{"compound": "Sc2SnTe4", "space_group": "C2/m", "system": "no spin", "method": "r²SCAN+rVV10", "density [g/cc]": 5.46, "crystal binding energy relative to isolated atoms [eV atom⁻¹]": 4.18}